{"formula": "hexagonal Cs2Pt", "sg": "P63/mmc, #194", "xc": "r²SCAN+rVV10", "shear modulus of elasticity [GPa]": 9, "Young's modulus E [GPa]": 23}
{"formula": "monoclinic RhPtBi4", "sg": "Cm, #8", "xc": "DFT-r2SCAN", "shear modulus of elasticity [GPa]": 13, "Young's modulus E [GPa]": 35}
{"formula": "cubic RuSe2", "sg": "Pa-3, #205", "xc": "DFT-PBE", "shear modulus of elasticity [GPa]": 94, "Young's modulus E [GPa]": 230}
{"formula": "tetragonal HfFe4Si2", "sg": "P42/mnm, #136", "xc": "DFT-PBE", "shear modulus of elasticity [GPa]": 97, "Young's modulus E [GPa]": 246}
{"formula": "tetragonal NbRh", "sg": "P4/mmm, #123", "xc": "DFT-r2SCAN", "shear modulus of elasticity [GPa]": 81, "Young's modulus E [GPa]": 217}
{"formula": "L12 TaCo3", "sg": "Pm-3m", "case": "no spin", "xc": "DFT-r2SCAN", "shear modulus of elasticity [GPa]": 156, "Young's modulus E [GPa]": 392}
{"formula": "hexagonal YRu3B2", "sg": "P6/mmm, #191", "xc": "DFT-r2SCAN", "shear modulus of elasticity [GPa]": 112, "Young's modulus E [GPa]": 289}
{"formula": "orthorhombic Ta2VWN6", "sg": "Pmm2, #25", "xc": "DFT-r2SCAN", "shear modulus of elasticity [GPa]": 183, "Young's modulus E [GPa]": 464}
{"formula": "GdTiNbN4", "sg": "Amm2", "xc": "DFT-r2SCAN", "shear modulus of elasticity [GPa]": 123, "Young's modulus E [GPa]": 312}
{"formula": "orthorhombic Mg2BN2H", "sg": "Imm2, #44", "xc": "DFT-r2SCAN", "shear modulus of elasticity [GPa]": 27, "Young's modulus E [GPa]": 70}
{"formula": "IrPt2B2", "sg": "P63/mmc", "xc": "DFT-r2SCAN", "shear modulus of elasticity [GPa]": 73, "Young's modulus E [GPa]": 201}
{"formula": "monoclinic NaScGe2O6", "sg": "C2/c, #15", "xc": "DFT-r2SCAN", "shear modulus of elasticity [GPa]": 49, "Young's modulus E [GPa]": 122}
{"formula": "NbRu3B", "sg": "Pm-3m", "xc": "DFT-r2SCAN", "shear modulus of elasticity [GPa]": 181.1, "Young's modulus E [GPa]": 448}
{"formula": "rhombohedral ScUHf2N4", "sg": "R3m, #160", "xc": "DFT-r2SCAN", "shear modulus of elasticity [GPa]": 160, "Young's modulus E [GPa]": 389}
{"formula": "trigonal CoHfF6", "sg": "P312, #149", "xc": "r²SCAN+U", "shear modulus of elasticity [GPa]": 28.9, "Young's modulus E [GPa]": 71}
{"formula": "GaB2AsO6", "sg": "C2", "xc": "DFT-r2SCAN", "shear modulus of elasticity [GPa]": 22, "Young's modulus E [GPa]": 54}